a-In–Ga–Zn–O with cation ratio In:Ga:Zn = 1:3:6, O atom (bonded to 2 Ga and 1 Zn; 2.98 Å from the defect) at an O vacancy holding one H (charge -1; as H on metal; the missing O was bonded to 1 Ga and 3 Zn; nearest metals Zn at 1.5 Å, Ga at 1.7 Å, Zn at 2.0 Å, Zn at 2.3 Å and Ga at 3.5 Å) by LAK on r2SCAN geometries (remark: such values missed their lab check; a learned potential made the glass; metals trap two of the electrons, and in HSE06 such forms are almost never as stable as charge +1; the sign means little, as η is near 1) -> quadrupole coupling C_Q of ¹⁷O 4.11 MHz
amorphous In-Ga-Zn oxide (In:Ga:Zn = 3:2:1), O atom (bonded to 2 In, 1 Ga and 1 Zn at 1.83 to 2.23 Å), defect-free, quenched sample 7 by DFT-r2SCAN (remark: such values missed their lab check; a learned potential made the glass; the sign means little, as η is near 1) -> quadrupole coupling C_Q of ¹⁷O 2.23 MHz, field-gradient asymmetry η 0.98